[r2SCAN meta-GGA] Sc6PSe2S3 (C2/m): interband ε2 (0.5 eV) = 111, interband ε2 (0.75 eV) = 38, interband ε2 (1 eV) = 14, interband ε2 (1.25 eV) = 8.1, interband ε2 (1.5 eV) = 5.0, interband ε2 (2 eV) = 3.2
[r2SCAN meta-GGA] PuAcBa2O6 (P2_1/c): electron density of states mass = 34 m_e, effective density of conduction states at 300 K = 4.9e+21 per cm³, distance to the next conduction band of its spin = 0.00 eV, hole mass = 15 m_e, hole density of states mass = 10 m_e, effective density of valence states at 300 K = 7.9e+20 per cm³
[r2SCAN meta-GGA] Pd3RhLa2Sb4 (P-4m2): states at Fermi level with spin-orbit coupling = 0.41 per eV per atom
[r2SCAN meta-GGA] Al16Ir7Ti6 (Fm-3m): plasma frequency = 2.48 eV, rms Fermi velocity = 2.49 ×10⁵ m/s, resistivity times mean free path = 21.5 ×10⁻¹⁶ Ω m²
[r2SCAN meta-GGA] Mg2ScY (P4/mmm): Curie Weiss temperature = 16 K
[r2SCAN+U+rVV10] CrIn2F4 (P2/m): nearest neighbours (Cr–F) = 2.03 Å, nearest neighbours (In–F) = 2.27 Å
[r2SCAN meta-GGA] Al12GaMg16 (R3m): mean Bader charge (Mg) = 1.38 e, mean Bader charge (Ga) = -0.92 e, mean Bader charge (Al) = -1.77 e
[r2SCAN meta-GGA] Ca2SnO2S2 (C2/m): electron density of states mass = 3.1 m_e, effective density of conduction states at 300 K = 1.4e+20 per cm³, distance to the next conduction band = 2.26 eV, hole mass = 1.6 m_e, hole density of states mass = 4.2 m_e, effective density of valence states at 300 K = 2.1e+20 per cm³
[r2SCAN meta-GGA] Gd5O10Te2I3 (C2/m): net magnetic moment = 0.00 μB per atom
[r2SCAN meta-GGA] VO2F (P1): electron density of states mass = 9.8 m_e, effective density of conduction states at 300 K = 7.7e+20 per cm³, distance to the next conduction band = 0.05 eV, hole mass = 5.5 m_e, hole density of states mass = 9.1 m_e, effective density of valence states at 300 K = 6.9e+20 per cm³
[r2SCAN meta-GGA] Pd2KP2 (C2/m): states at the Fermi level = 0.27 per eV per atom
[r2SCAN meta-GGA] Al8Pd3Y3 (C2/m): elastic constant (C11) = 184 GPa, elastic constant (C12) = 66.2 GPa, elastic constant (C13) = 47.0 GPa, elastic constant (C22) = 187 GPa, elastic constant (C23) = 76.3 GPa, elastic constant (C33) = 182 GPa